First-principles data

Task: estimate the transition-state theory on optB88-vdW//r2SCAN+rVV10 result for Mo(CO)6 adsorbed on a full inhibitor layer of butanoic acid (bound by nPrCOOH + NH2* → C4H7O2* + NH3; 4.3 per nm²), less one molecule per cell, on amorphous Si3N4 with 4.3 NH2 and 4.3 NH per nm² (1.16 nm² cell) (remark: not checked against measurements; one patch of a glass that a learned potential made; the slab has a lower form; with estimated vibrations).
Answer: activation energy of non-dissociative desorption at 250 °C (Arrhenius) 0.70 eV, lg(k_des/s⁻¹), molecular desorption, T = 150 °C 8.0, lg(k_des/s⁻¹), molecular desorption, T = 250 °C 9.6 and lg(k_des/s⁻¹), molecular desorption, T = 350 °C 10.7

Q: What does transition-state theory on r2SCAN+rVV10 give for tricarbonyl(trimethylenemethane)ruthenium adsorbed on TiN(111) surface with a full O monolayer at bulk-continuation N sites, one in three O present as O-H (slab cell with a surface area of 0.93 nm²) (remark: not checked against measurements)?
A: The activation energy of non-dissociative desorption at 250 °C (Arrhenius) is 0.62 eV, the base-10 logarithm of the Arrhenius A factor for non-dissociative desorption in s⁻¹ at 250 °C is 17.2, the lg(k_des/s⁻¹), molecular desorption, T = 150 °C is 9.8, the lg(k_des/s⁻¹), molecular desorption, T = 250 °C is 11.2, the lg(k_des/s⁻¹), molecular desorption, T = 350 °C is 12.2 and the lg(k_des/s⁻¹), molecular desorption, T = 450 °C is 12.8.

Task: estimate the transition-state theory on rev-vdW-DF2//r2SCAN+rVV10 result for MoF6 adsorbed on a full inhibitor layer of trimethoxy(propyl)silane (bound by Si(nPr)(OMe)3 + H* → SiC5H13O2* + CH4O; 2.8 per nm²), less one molecule per cell, on a-SiO2 slab with 4.1 surface OH per nm² (slab cell with a surface area of 1.45 nm²) (remark: not checked against measurements; one patch of a glass that a learned potential made; the slab has a lower form; with estimated vibrations).
Answer: activation energy of non-dissociative desorption at 400 °C (Arrhenius) 0.30 eV, lg(k_des/s⁻¹), molecular desorption, T = 250 °C 12.4 and lg(k_des/s⁻¹), molecular desorption, T = 400 °C 13.1

Task: estimate the transition-state theory on rev-vdW-DF2//r2SCAN+rVV10 result for tricarbonyl(trimethylenemethane)ruthenium adsorbed on a full inhibitor layer of pentanenitrile (bound by BuCN → C5H8N* + ½ H2; 2.5 per nm²) on clean Ru(0001) surface (slab cell with a surface area of 1.57 nm²) (remark: not checked against measurements; with estimated vibrations).
Answer: activation energy of non-dissociative desorption at 250 °C (Arrhenius) 0.49 eV, lg(k_des/s⁻¹), molecular desorption, T = 150 °C 11.7 and lg(k_des/s⁻¹), molecular desorption, T = 250 °C 12.8

Q: What does transition-state theory on optB88-vdW//r2SCAN+rVV10 give for MoCl5 adsorbed on a full inhibitor layer of ethanethiol (bound by EtSH → C2H5S* + ½ H2; 5.9 per nm²), less one molecule per cell, on clean Mo(110) surface (slab cell with a surface area of 1.54 nm²) (remark: not checked against measurements; the inhibitors move aside, over an unknown barrier; with estimated vibrations)?
A: The activation energy of non-dissociative desorption at 400 °C (Arrhenius) is 3.31 eV, the lg(k_des/s⁻¹), molecular desorption, T = 250 °C is -13.8, the lg(k_des/s⁻¹), molecular desorption, T = 400 °C is -6.7 and the lg(k_des/s⁻¹), molecular desorption, T = 550 °C is -2.2.

Task: estimate the transition-state theory on r2SCAN+rVV10 result for butanoic acid adsorbed on a-Al2O3 slab with 7.2 surface OH per nm² (slab cell with a surface area of 1.11 nm²) (remark: not checked against measurements; one patch of a glass that a learned potential made; the slab has a lower form).
Answer: activation energy of non-dissociative desorption at 250 °C (Arrhenius) 1.50 eV, base-10 logarithm of the Arrhenius A factor for non-dissociative desorption in s⁻¹ at 250 °C 18.8, lg(k_des/s⁻¹), molecular desorption, T = 150 °C 1.0, lg(k_des/s⁻¹), molecular desorption, T = 250 °C 4.4, lg(k_des/s⁻¹), molecular desorption, T = 350 °C 6.7 and lg(k_des/s⁻¹), molecular desorption, T = 450 °C 8.3

Q: What does transition-state theory on ωB97M-V//r2SCAN+rVV10 give for HfCl4 adsorbed on a full inhibitor layer of acetylacetone (enol) (bound by Hacac + OH* → C5H7O2* + H2O; 3.1 per nm²), less one molecule per cell, on amorphous Ta2O5 with 4.7 OH per nm² (1.27 nm² cell) (remark: not checked against measurements; one patch of a glass that a learned potential made; the slab has a lower form; with estimated vibrations)?
A: The activation energy of non-dissociative desorption at 250 °C (Arrhenius) is 2.71 eV, the lg(k_des/s⁻¹), molecular desorption, T = 150 °C is -14.9, the lg(k_des/s⁻¹), molecular desorption, T = 250 °C is -8.7 and the lg(k_des/s⁻¹), molecular desorption, T = 350 °C is -4.5.

Task: estimate the transition-state theory on optB88-vdW//r2SCAN+rVV10 result for (ethylcyclopentadienyl)(pyrrolyl)ruthenium adsorbed on amorphous MoO3 with 4.1 OH per nm² (a model of molybdenum's native oxide) (1.46 nm² cell) (remark: not checked against measurements; one patch of a glass that a learned potential made).
Answer: activation energy of non-dissociative desorption at 250 °C (Arrhenius) 1.44 eV, lg(k_des/s⁻¹), molecular desorption, T = 150 °C 1.0, lg(k_des/s⁻¹), molecular desorption, T = 250 °C 4.3, lg(k_des/s⁻¹), molecular desorption, T = 350 °C 6.5 and lg(k_des/s⁻¹), molecular desorption, T = 450 °C 8.1